First-principles data

compound & space group & case & theory & remark & result \\
\hline
[La(HO$_{2}$)(H$_{2}$O)$_{7}$]²⁺ dissolved in water & - & capped square antiprismatic, singlet, ligand bound by 1 O and 1 OH, protonated at coordinated O; ligand, in any protonation state: peroxide & B3LYP-D4/C-PCM with 12 explicit outer waters & - & mean length of the bonds between La and ligand O 2.524 Å; mean bond length from La to the ligand's OH 2.663 Å; average La–O distance to the coordinated water molecules 2.663 Å; count of donated hydrogen bonds to outer-sphere water 11; total number of HBs accepted from the outer solvating waters 7 \\
dissociative electron capture by GeH(NH$_{2}$) in the gas phase giving GeH + NH$_{2}$⁻ & - & - & PBE0-D3(BJ)//ωB97X-D3(BJ) & not checked against measurements & E$_{th}$ (thermochemical, 0 K) 3.15 eV \\
α-cristobalite SiO$_{2}$(101) with a surface Si–CH$_{3}$ density of 4.9 nm⁻² & - & F atom (bonded to Si of the surface) of reacted XeF2 (split into CH3FXe (with CH3 from the slab, with no bond to the surface) and F (on Si)), θ = 0.61 nm⁻² & PBEsol ΔSCF on r²SCAN+rVV10 geometries & not checked against measurements; other products may be lower & F 1s binding energy shift relative to F bonded to Xe in gas-phase XeF$_{2}$ 0.12 eV \\
N-doped SiGe (F-43m, 8.7×10²⁰ cm⁻³, 3.7% of Ge sites substituted) & - & alloy with chemical order, periodic uncharged dopants, r2SCAN-optimized lattice of the undoped material, site-symmetry group 3m, spin-orbit effects ignored & HSE06 on r²SCAN geometries & not checked against measurements; another form is close in energy, and other methods may prefer it & VBM shift upon doping, with host-core alignment -0.049 eV; retained spectral weight at the valence band maximum (VBM) 85 %; N contribution to the valence band maximum 1.6 %; minority-spin VBM minus majority-spin VBM -0.008 eV; conduction-band shift ΔE$_{c}$ relative to the undoped crystal, aligned at the host cores -0.066 eV; spectral weight P$_{Km}$(k) of the conduction band edge state 56 % \\
polar orthorhombic (Pca21) ZrO2 with Ce on 6.25% of the cation sites & - & (111) film at +2% biaxial strain, one quasi-random Zr30Ce2O64 cell, uniform polarization reversal through the tetragonal structure & r2SCAN & not checked against measurements; the tetragonal structure is distorted & polarization reversal barrier 20.4 meV per formula unit; energy offset of the reversed-polarization state from the starting state, without dopant migration -2.5 meV per formula unit; half of the polarisation reversal 2P_s along the c-axis 42.2 μC/cm2 \\
neutral Si–N hydrolysis of Si(NH$_{2}$)$_{2}$F-NHSiH$_{3}$ (Si3N4 cluster model) in water & - & no further explicit waters, etchant at 1 mol/L, associative path & ωB97M-V/C-PCM//B3LYP-D4 & this method missed its lab check & relative Gibbs energy of the pre-reactive complex (25 °C, separated reactants as zero) 11.8 kJ mol⁻¹; first transition-state free energy with respect to infinitely separated reactants (silicon–oxygen bond formation and hydrogen transfer, 25 °C) 84.7 kJ mol⁻¹; free energy of intermediate 1 (adduct) at 25 °C with respect to the separated reactants -29.8 kJ mol⁻¹; Gibbs free energy of the second transition state (H transfer) relative to the separated reactants at 25 °C 93.0 kJ mol⁻¹; G(INT2, adduct) − G(separated reactants) at 25 °C 50.4 kJ mol⁻¹; TS3 free energy vs. free reactants (Si-N bond rupture, 25 °C) 55.2 kJ mol⁻¹ \\
LuPt$_{2}$B & P6$_{2}$22 & r2SCAN-optimized geometry & PBEsol & - & ballistic-limit conductance per cross-sectional area, current crossing the (0001) plane 0.133 ×10¹⁵ S/m²; ballistic-limit conductance per cross-sectional area, current crossing the (10$\bar{1}$0) plane 0.121 ×10¹⁵ S/m²; ballistic-limit conductance per cross-sectional area, current crossing the (11$\bar{2}$0) plane 0.119 ×10¹⁵ S/m²; ballistic-limit conductance per cross-sectional area, current crossing the (10$\bar{1}$1) plane 0.131 ×10¹⁵ S/m² \\
amorphous Si$_{2}$N$_{2}$O surface terminated with 1.7 NH$_{2}$, 3.4 OH and 3.4 NH groups per nm² & - & B2H6 adsorbed, 1.18 nm² surface unit cell & transition-state theory on rev-vdW-DF2//r²SCAN+rVV10 & not checked against measurements; one patch of a glass that a learned potential made; the slab has a lower form & Arrhenius parameter E$_{a}$ of molecular desorption at 250 °C 0.23 eV; log10 of the molecular desorption rate constant in s⁻¹ at 150 °C 12.1; log10 of the molecular desorption rate constant in s⁻¹ at 250 °C 12.6; log10 of the molecular desorption rate constant in s⁻¹ at 350 °C 13.0 \\
amorphous TiO2 with 4.1 OH per nm² & - & reaction [C6H6N]* + Ru(tmm)(CO)3 → [C6H6N]Ru(tmm)(CO)2* + CO (Ru(tmm)(CO)3 = tricarbonyl(trimethylenemethane)ruthenium) at a full inhibitor layer of aniline (bound by aniline + OH* → C6H6N* + H2O; 2.7 per nm²), 1.46 nm² cell & optB88-vdW//r²SCAN+rVV10 & not checked against measurements; one patch of a glass that a learned potential made & E(adsorbed products) − E(separated reactants) -0.37 eV \\
WH → W + H (gas phase) & - & - & B2GP-PLYP-D3(BJ)//ωB97X-D3(BJ) & not checked against measurements; a ground state's spin is unsure & ΔE$_{diss}$(0 K) 2.85 eV \\
diamond-cubic Ge & Fd$\bar{3}$m & substitutional H impurity, q = -3, H relaxed off-site to a vacancy–interstitial-like geometry, no electron–phonon scattering, defect density 1e20 cm⁻³ & HSE06 (partly with r²SCAN force constants) + T-matrix and Boltzmann transport & the same calculation in r2SCAN missed its lab check on dopants that give free carriers; rough, as its electronic state depends on the k-points; rough, as an atom is too loosely held to be harmonic & relative decrease in lattice thermal conductivity κ$_{L}$ at 300 K 61 %; increase in thermal resistivity at 300 K 24 m K/kW \\
SiF$_{2}$* on W(110) & - & - & optB88-vdW//rev-vdW-DF2 & the same calculation in rev-vdW-DF2 missed its lab check & adsorption energy (negative values indicate binding) -2.41 eV; reaction energy to form it from the gases HF, SiH$_{4}$ and H$_{2}$ -3.61 eV \\
S at the Σ9 (114)[1-10] symmetric tilt grain boundary in fcc Cu & - & substituting for Cu on the boundary plane, one solute atom per 1.08 nm² & r2SCAN & this method missed its lab check & solute segregation energy, referenced to a substitutional site in bulk Cu (negative values favour segregation) -0.29 eV \\
unsupported ($\bar{1}$01) nanosheet comprising 8 cationic layers of m-Hf$_{0.5}$Zr$_{0.5}$O$_{2}$ (P21/c) & - & alternating planes of hafnium and zirconium, lateral lattice allowed to relax, areas as originally cut, pristine surfaces & r²SCAN+rVV10 & not checked against measurements & size of the in-plane polar shift between the cation and anion sublattices in the middle of the film 0.039 Å; unsigned cation–anion polar displacement along the film normal at mid-thickness 0.000 Å \\
amorphous SiOCN with 11% H (modelled as Si40O40N18C10H14) & - & reaction Si-C + H2 → Si-H + H-C of one molecule with one Si-C bond, at one 1.84 Å bond picked as typical, with the attacked Si bonded to 1 O, 2 N and 1 C, and the leaving C to 2 H and 2 Si at angles of 106°, 113° and 114° to the bond & r²SCAN+rVV10 & the glass is a bond-switching model & calculated E$_{g}$(Γ) before the molecule arrives 4.89 eV; calculated Γ-point band gap of the supercell in the pre-reaction complex 4.94 eV; calculated band gap E$_{g}$ at Γ for the transition structure 4.35 eV; calculated Γ-point band gap of the product supercell 4.81 eV \\
regular Si-Si bond with added H and Cl near the interface of SiO2 on Si(001) (model 2) & - & distance from interface 1 into the Si: 1.9 Å & HSE06 & one site in one model & total spin magnetic moment (q = 0) 0.00 Bohr magnetons \\
beta-Si3N4 & P63/m & Fe on Si's site, charge -2, spin 2, about Cs symmetry, nucleus: Si with 4 N at 1.65 to 1.75 Å, 2.99 Å from the atom with the most spin & HSE06 & - & site spin magnetisation (Voronoi-cell integration) 0.008 electrons; p-projected spin magnetization within the atom's PAW sphere 0.002 electrons; N$_{d}$↑ − N$_{d}$↓ in the atom's PAW sphere 0.003 electrons \\
RuAl & Pm-3m & C trapped at a vacancy of Al, C next to 4 Ru and 1 Al & r2SCAN & rough, from a coarse k-mesh & V$_{rel}$ -1.5 Å^3 \\
gaseous Zr(OMe)3 & - & name: trimethoxozirconium & ωB97M-V//ωB97X-D3(BJ) & - & Zr 5s character of the added electron's orbital in the geometry-optimised anion 46 %; Zr 4d character of the added electron's orbital in the geometry-optimised anion 45 %; share of the attached electron's orbital in the relaxed anion not accounted for by the isolated atoms' occupied shells 7 %; excess-electron orbital RMS radius (optimised anion) 2.5 Å \\
the aqueous reaction H2O + SiF3(OH) → HF + SiF2(OH)2 & - & undissociated molecules at 1 mol/L in pure water, no explicit solvent & DLPNO-CCSD(T)/CBS//B3LYP-D4 plus ωB97M-V/SMD solvation & checked against only a few measurements; the continuum hydrates HF too weakly & reaction free energy at 25 °C 22.4 kJ mol⁻¹ \\
NbAl3 & I4/mmm & interstitial O, under 1 bar of O2, if no compound forms & PBEsol on rescaled r²SCAN geometries & not checked against measurements; beyond the dilute limit, so only a formal value & log₁₀ solubility of O (O/host atomic ratio) at 100 °C 17.5; log₁₀ solubility of O (O/host atomic ratio) at 400 °C 7.6; log₁₀ solubility of O (O/host atomic ratio) at 800 °C 3.2 \\
amorphous oxide with a metal composition of In:Ga:Zn = 1:3:6 & - & O atom (neighbours Zn at 1.86 Å (which has 4 O), Zn at 1.90 Å (5 O), Zn at 1.92 Å (4 O)), no defects, quench #1, broadening = 1 eV, energy calibrated to expt. ZnO peak & r²SCAN with a full core hole & such values missed their lab check; a learned potential made the glass & leading-edge position of the O K-edge XAS at σ$_{abs}$ = 0.25 Mb 531.72 eV; center of gravity of the O K-edge absorption from 528 to 548 eV 538.58 eV; X-ray absorption peak energy E$_{p}$ (O K edge, 1st of 3 peaks) 534.4 eV; photon energy of O K-edge absorption peak 2 of 3 536.5 eV; O K-edge absorption peak energy (3rd of 3 peaks) 543.3 eV \\
gaseous CrOF2 & - & name: difluorooxochromium & ωB97X-D3(BJ) & - & zero-point energy 0.199 eV \\
Si-doped wurtzite AlN with Si on 6.25% of cation sites and charge-compensating vacancies on 2.08% of cation sites & - & (0001) film, equibiaxial strain +3%, one SQS realization, cell contents Al$_{44}$Si$_{3}$N$_{48}$ & r2SCAN & not checked against measurements & longitudinal acoustic velocity along c (open circuit) 10.37 km/s \\
reaction Nb(SH)(g) + e⁻ → Nb⁺(g) + SH⁻(g) + e⁻ & - & - & PBE0-D3(BJ)//ωB97X-D3(BJ) & not checked against measurements; an atom's spin-orbit lowering may be too small & E$_{th}$ (thermochemical, 0 K) 8.23 eV \\
gas-phase reaction TaCl4(NEt2) → TaCl4 + NEt2 & - & - & a collision-limit estimate on r²SCAN-D4//PBE0-D3(BJ) & not checked against measurements & log10 k$_{∞}$ (s⁻¹), upper bound, 200 °C -12.5; log10 k$_{∞}$ (s⁻¹), upper bound, 300 °C -6.8; log10 k$_{∞}$ (s⁻¹), upper bound, 400 °C -2.9 \\
Te-doped Ag Σ5 (310)[001] symmetric tilt grain boundary (fcc) & - & solute concentration at the boundary of 1 atom/1.07 nm² & RPBE & only its sign in r2SCAN was checked against measurements & Rice-Wang change in work of separation per solute atom, solute left in its as-cleaved position (negative if embrittling) -0.57 eV \\
interstitial H in amorphous In-Ga-Sn-Zn oxide (In:Ga:Sn:Zn = 2:1:1:2) & - & charge -1, with H bonded to Sn at 1.78 Å, Sn at 1.92 Å, and 2.49 Å from the nearest O & r2SCAN & a learned potential made the glass; this method's wavenumbers just missed their lab check & highest harmonic wavenumber of H 1855 cm-1; Bader atomic charge of H -0.45 e \\
m-phase Hf$_{0.5}$Zr$_{0.5}$O$_{2}$ (P21/c) with a titanium content of 6.25% of all cations & - & epitaxially strained to the (001) plane of the polar phase at +1% biaxial strain, in its own lowest-energy orientation, single Hf$_{15}$Zr$_{15}$Ti$_{2}$O$_{64}$ SQS & r²SCAN+rVV10 & - & density 7.772 g/cm^3; effective IR-active phonon frequency 330 cm-1 \\
reaction (Cp)* → CHCHCHCHCH* on Si-terminated PtSi(011) (axes b < a < c) & - & - & harmonic transition-state theory on r²SCAN+rVV10//rev-vdW-DF2 & the same calculation in rev-vdW-DF2 missed its lab check on barriers & log10(k$_{1}$/s⁻¹), forward step, T = 200 °C -5.5; log10(k$_{1}$/s⁻¹), forward step, T = 300 °C -2.1; log10(k$_{1}$/s⁻¹), forward step, T = 400 °C 0.4; log10(k$_{rev}$/s⁻¹) at 300 °C -1.2 \\
the reaction CF3C(O)O* → CF2C(O)O* + F* on Ir(111) & - & - & optB88-vdW//rev-vdW-DF2 & not checked against measurements & energy change of the surface reaction, each species adsorbed on its own 0.45 eV \\
RuBr$_{2}$⁻ formation through loss of neutral CO in DEA to gaseous RuBr$_{2}$(CO) & - & - & ωB97M-V//ωB97X-D3(BJ) & not checked against measurements & E$_{th}$ (thermochemical, 0 K) -1.68 eV \\